Calculated properties

Calculations on F$_5$Ni$_3$O (P2/m) with r²SCAN+U shifted to the HSE06 gap yield a n (λ = 589 nm, E at 44° to a) of 1.61, a refractive index n along [010] at λ = 589 nm of 1.78 and a 589 nm refractive index for polarization 45° off the c-axis of 1.88. Calculations on Pd8Al2S (C2/m) with r²SCAN yield an elastic constant C$_{11}$ of 173 GPa, an elastic constant C$_{12}$ of 131 GPa, an elastic constant C$_{13}$ of 133 GPa, an elastic constant C$_{22}$ of 230 GPa, an elastic constant C$_{23}$ of 141 GPa and an elastic constant C$_{33}$ of 224 GPa. With r²SCAN, we obtain for RhPt7B3 (Cm) a shortest Rh–B bond length of 2.12 angstrom and a shortest Pt–B bond length of 2.14 angstrom. With r²SCAN+rVV10, we obtain for AgBaS$_4$V (P2$_1$/m) a S 3p orbital occupancy per atom of 4.8 and a DOS-weighted average of E − E$_{VBM}$ over occupied S 3p states of -2.47 eV. With r²SCAN, we obtain for AgGa$_2$Sr (R$\bar{3}$m) a spectral width of the hyperbolic regime of 0.00 eV and an average interband ε₂ between 800 and 2500 nm of 30. Calculations on LuCuSi (P63/mmc) with r²SCAN yield a Si 3p orbital occupancy per atom of 3.4 and a silicon 3p band centre (filled states only, Fermi level at zero) of -2.97 eV. With r²SCAN, we obtain for CaMgPd (Pnma) a mean Ca Bader volume of 15.0 Å³, a mean Mg Bader volume of 9.1 Å³ and a mean Pd Bader volume of 42.9 Å³. Calculations on Cu$_5$S$_4$Y (Immm) with r²SCAN yield an a-axis hole effective mass of 0.26 m_0, a m$_h$* (∥ b) of 0.73 m_0 and a hole effective mass along [001] of 2.7 m_0. With r²SCAN, we obtain for Mo$_3$O$_{12}$Rb$_2$Zr (C2/c) an E(VB) − E(VB−1) of 0.00 eV. With r²SCAN, we obtain for Ac2RuO5 (I4/m) a hull distance of 0.0 meV per atom, an E$_{coh}$ per atom of 6.23 eV per atom, a density of 8.12 g/cm^3 and an E$_{form}$ (SOC) of -2.784 eV per atom. With r²SCAN, we obtain for BaO$_3$Sn (Pnma) a Ba 5p orbital occupancy per atom of 6.0, a DOS-weighted average of E − E$_{VBM}$ over occupied Ba 5p states of -9.96 eV, a Sn 5s orbital occupancy per atom of 0.8, a DOS-weighted average of E − E$_{VBM}$ over occupied Sn 5s states of -6.14 eV, a Sn 5p orbital occupancy per atom of 1.0 and a DOS-weighted average of E − E$_{VBM}$ over occupied Sn 5p states of -2.88 eV. With r²SCAN, we obtain for Au$_6$Cu$_2$Ge (C2/m) a plasma frequency ω$_p$ of 5.83 eV, an rms band velocity at the Fermi level of 8.44 ×10⁵ m/s, a resistivity–mean free path product (ρλ) of 13.0 ×10⁻¹⁶ Ω m², a lowest plasma frequency ω$_p$ of 5.38 eV, a maximum plasma energy ħω_p of 6.11 eV and a ρ × λ (best axis) of 11.9 ×10⁻¹⁶ Ω m². With r²SCAN+rVV10, we obtain for LaRhSb (P6$_3$/mmc) a La 5d orbital occupancy per atom of 2.0, a lanthanum 5d band centre (filled states only, Fermi level at zero) of -2.25 eV, a La 4f orbital occupancy per atom of 0.2, a lanthanum 4f band centre (filled states only, Fermi level at zero) of -1.39 eV, a Rh 4d orbital occupancy per atom of 8.5 and a rhodium 4d band centre (filled states only, Fermi level at zero) of -1.98 eV. With r²SCAN, we obtain for C$_3$K$_2$LiN$_3$S$_3$ (Pna2$_1$) an elastic constant C$_{44}$ of 6.2 GPa, an elastic constant C$_{55}$ of 7.4 GPa and an elastic constant C$_{66}$ of 10.4 GPa. With r²SCAN+rVV10, we obtain for Bi$_4$Pd$_2$Sr$_3$ (C2/m) an ε$_2$^inter(0.5 eV) of 18, an ε$_2$^inter(0.75 eV) of 13, an ε$_2$^inter(1 eV) of 15, an ε$_2$^inter(1.25 eV) of 15, an ε$_2$^inter(1.5 eV) of 16 and an ε$_2$^inter(2 eV) of 20. With r²SCAN, we obtain for Al$_4$Ni$_{15}$Pt (P4/mmm) a total DOS at the Fermi energy calculated with SOC of 0.78 per eV per atom and a cohesive energy per atom with spin-orbit coupling (SOC) of 4.74 eV per atom.